Computed values

r2SCAN+rVV10 predicts that yttrium rhodium telluride (Y₆RhTe₅) [C2/m, No. 12] has a tellurium 5p occupation number per atom of 4.6 and a normalized first moment of the occupied Te 5p projected density of states about EF of -4.00 eV. r2SCAN predicts that magnesium palladium gallium silicide (Mg₃PdGa₃Si₂) [P6̄2m, No. 189] has a silicon 3p occupation number per atom of 3.5 and a normalized first moment of the occupied Si 3p projected density of states about EF of -3.22 eV. r2SCAN gives the Y-Sc-Pt-Zn compound YScPtZn [F4̄3m, No. 216] a zinc 3d occupation number per atom of 9.9 and a normalized first moment of the occupied Zn 3d projected density of states about EF of -7.49 eV. r2SCAN+U+rVV10 predicts that W2OF8 [P2/c] has a tungsten 5d occupation number per atom of 3.0, an occupied W 5d band center relative to the valence band maximum of -5.39 eV, an oxygen 2p occupation number per atom of 4.7, an occupied O 2p band center relative to the valence band maximum of -4.73 eV, a fluorine 2p occupation number per atom of 5.5 and an occupied F 2p band center relative to the valence band maximum of -5.14 eV. r2SCAN+rVV10 predicts that Tb₃NTe₃ [P2₁/c, No. 14] has a tellurium 5p occupation number per atom of 4.6 and an occupied Te 5p band center relative to the valence band maximum of -2.16 eV. r2SCAN predicts that lanthanum scandium iridium arsenide (La₂ScIr₄As₃) [P4̄m2, No. 115] has a lanthanum 5d occupation number per atom of 2.2, a normalized first moment of the occupied La 5d projected density of states about EF of -3.04 eV, a lanthanum 4f occupation number per atom of 0.2, a normalized first moment of the occupied La 4f projected density of states about EF of -2.07 eV, a scandium 3d occupation number per atom of 1.9 and a normalized first moment of the occupied Sc 3d projected density of states about EF of -2.76 eV. r2SCAN predicts that La2WC2 [P42/mnm] has a lanthanum 5d occupation number per atom of 2.2, a lanthanum 4f occupation number per atom of 0.2, a normalized first moment of the occupied La 4f projected density of states about EF of -1.89 eV, a tungsten 5d occupation number per atom of 4.6, a carbon 2p occupation number per atom of 3.1 and a normalized first moment of the occupied C 2p projected density of states about EF of -3.32 eV. r2SCAN gives Pd12Cu5Au [C2/m] a palladium 4d occupation number per atom of 9.4, a normalized first moment of the occupied Pd 4d projected density of states about EF of -2.45 eV, a copper 3d occupation number per atom of 9.8, a normalized first moment of the occupied Cu 3d projected density of states about EF of -1.97 eV, a gold 5d occupation number per atom of 9.7 and a normalized first moment of the occupied Au 5d projected density of states about EF of -4.32 eV.